DFT results

When Cs$_2$GeF$_2$Cl$_4$ in I4/mmm is calculated with PBEsol (remark: doubtful: two programs disagree under PBEsol), the birefringence (extraordinary less ordinary index) is -0.065.

When HgMg$_3$Se$_4$ in P$\bar{4}$3m is calculated with LDA, the birefringence (extraordinary less ordinary index) is 0.000.

When TaPtAl in F$\bar{4}$3m is calculated with EV93, the birefringence (extraordinary less ordinary index) is 0.000.

When Ca3AsBrCl2 in P4/mmm is calculated with r2SCAN (remark: doubtful), the birefringence (extraordinary less ordinary index) is -0.045.

When ScAl$_2$N$_3$ in I$\bar{4}$m2 is calculated with PBEsol, the birefringence (extraordinary less ordinary index) is 0.033.

When rock-salt lead telluride in Fm$\bar{3}$m is calculated with PBEsol, the birefringence (extraordinary less ordinary index) is 0.000.

When half-Heusler ZrRhBi is calculated with r2SCAN, the birefringence (extraordinary less ordinary index) is 0.000.

We ran PBEsol on Pb$_2$HfZrO$_6$ in R3 (remark: doubtful: two programs disagree under PBEsol) and found that its birefringence (extraordinary less ordinary index) is -0.104.